First-principles data

| Compound | System | Functional | Remark | Result |
|---|---|---|---|---|
| aqueous cleavage of the Si-C bond of Si(OH)-CH2 at a corner of the cage Si4(CH2)6, whose other corners bear H (a cluster model of SiC) by water | 3 further explicit waters, in pure water, dissociative path | ωB97M-V/SMD//B3LYP-D4 | this method missed its lab check; no saddle was found, so a constrained structure stands in for it | E_elec of the Si–O bond-forming transition state TS2 relative to the sum of the isolated reactant energies 66.6 kJ/mol |
| the aqueous cleavage of the Si-Br bond of SiH2(SiH3)-Br (a cluster model of silicon after a halogen's etch) by F⁻ | 3 further explicit waters, etchant at 1 mol/L, associative path | ωB97M-V/SMD//B3LYP-D4 | this method missed its lab check; no saddle was found, so a constrained structure stands in for it | TS2 electronic energy (Si-Br bond breaks, vs. free reactants) -98.9 kJ/mol |
| oxidative reaction between the HO₂⁻ ion and the Si–H bond of Si(SiH₃)₃–H (a molecular model of silicon) in aqueous medium | 4 further explicit waters, etchant at 1 mol/L, multistep oxidation | ωB97M-V/SMD//B3LYP-D4 | this method missed its lab check; probably too high, as this functional overestimates saddles with a long O-O bond | SCF energy of TS2 relative to the separated reactants, H-O bond making with Si-H and O-O bond rupture 49.4 kJ/mol |
| NH₂O⁻ attack on a Si(GeH₃)₂(OH)-GeH₃ cluster representing SiGe with Si–Ge bond rupture in aqueous medium | 3 further explicit waters, etchant at 1 mol/L, associative path | ωB97M-V/SMD//B3LYP-D4 | this method missed its lab check; the vibrations don't confirm a saddle | TS2 electronic energy (Si-Ge bond breaks, vs. free reactants) -70.4 kJ/mol |
| aqueous cleavage of the In-O bond of In(OH)2(H2O)-OSn(OH)3 (a cluster model of an oxide of In, Ga, Zn or Sn, such as IGZO or ITO) by oxalic acid | 3 further explicit waters, etchant at 1 mol/L, a path on which the metal first binds the new group | ωB97M-V/SMD//B3LYP-D4 | this method missed its lab check; no saddle was found, so a constrained structure stands in for it; includes the metal's uptake of water; the metal may hold too few waters; forms with a further bridge, which can be much lower, were left out | E_elec of the In–O bond-forming transition state TS2 relative to the sum of the isolated reactant energies -174.2 kJ/mol |
| Ga(OH)₂(H₂O)-PH₂ + Br₂ reaction in water (Ga–P bond oxidation, cluster model of GaP) | 3 further explicit waters, etchant at 1 mol/L, multistep oxidation | ωB97M-V/SMD//B3LYP-D4 | this method missed its lab check; no saddle was found, so a constrained structure stands in for it; includes the metal's uptake of water; the metal may hold too few waters | TS2 electronic energy (Ga-P bond breaks, vs. free reactants) -242.4 kJ/mol |
| H₃PO₄-mediated Si–N bond cleavage in the Si(NH₂)₂(OH)-NHSiH₃ cluster model of SiN_x in water | no further explicit waters, etchant at 1 mol/L, associative path | ωB97M-V/SMD//B3LYP-D4 | this method missed its lab check; the vibrations don't confirm a saddle | ΔE_elec of the H-transfer transition state TS2 vs. separated reactants -109.4 kJ/mol |